formula, case, method, remark, ionization energy [eV]
bismuth(III) selenide, 2D sheet, DFT-PBEsol, -, 5.62
GST124, "2D sheet, under an in-plane biaxial strain of +1.5%", DFT-PBEsol, doubtful, 4.67
CrAlBr6, "sheet, on the lattice of CrFeBr6", DFT (LDA), -, 6.65
Bi2Te3, "sheet, +1% biaxial strain in its plane", PW91, -, 5.49
stannous oxide, 2D sheet, PW91, -, 5.51
ordered W0.5Mo0.5O3, "2D sheet, uniaxial ε = +1.2% along the shortest lattice translation", HSE06@PBE, doubtful, 9.23
tungsten diselenide, "2D sheet, under an in-plane biaxial strain of -1.2%", DFT-r2SCAN, -, 5.12
arsenic tritelluride, "2D sheet, under an in-plane biaxial strain of +1.2%", DFT-PBE, -, 4.89
thallous oxide, "2D sheet, under an in-plane biaxial strain of -3%", HSE06@PBE, -, 5.33
WMoS4, sheet, DFT-PBE, -, 5.64
HfZrN2Cl2, sheet, DFT-PBE, doubtful, 6.75
Bi2 Se1 Te2, "2D sheet, under an in-plane biaxial strain of +2%", MS2, doubtful, 6.15
S1 Se1 W1, "2D sheet, uniaxial ε = +4% along the shortest lattice translation", vdW-DF-C09, -, 5.55
S2 Sb2 Sn1 Te2, "2D sheet, under an in-plane biaxial strain of +2%", revPBE, doubtful, 5.12
silver bismuth chloride AgBiCl4, 2D sheet, DFT-PBEsol, -, 6.22
Bi2 S1 Te2, 2D sheet, DFT-PBE, doubtful, 5.99
vanadium molybdenum oxide V2MoO8, "2D sheet, uniaxial ε = +0.5% along the shortest lattice translation", rSCAN, doubtful, 8.81
titanium diselenide, "2D sheet, lattice fixed to that of SnSe2", DFT-r2SCAN, -, 6.10
Pt1 S2 Se4 Sn2, 2D sheet, HSE06@PBE, -, 6.18
Hf2 S2 Se4 Zr1, "2D sheet, +2.25% in-plane uniaxial strain perpendicular to the shortest lattice vector, other dimensions fixed", DFT-r2SCAN, doubtful, 6.14
Mo1 Se1 Te1, 2D sheet, HSEsol, doubtful, 6.00
S1 Se1 Sn1, 2D sheet, revPBE, -, 6.18
lead(II) telluride, 2D sheet, DFT-HSE06, -, 4.67
titanium tin sulfide TiSn2S6, 2D sheet, DFT-HSE06, -, 7.04
zinc dichloride, "2D sheet, under an in-plane biaxial strain of +1%", HSE06@PBE, -, 8.99
ordered W0.5Mo0.5Se2, 2D sheet, HSE06@PBE, -, 5.33
As1 Sb1 Se3, 2D sheet, DFT-PBE, doubtful, 5.05
ordered GeS0.5Se0.5, 2D sheet, DFT-PBE, -, 4.68
germanium monoselenide, 2D sheet, DFT-HSE06, -, 4.40
Sn3CdO4, sheet, DFT-PBEsol, doubtful, 5.23
Hf2 S3 Se3 Zr1, 2D sheet, HSE06@PBE, -, 6.20
PbS, sheet, optB88-vdW, -, 4.65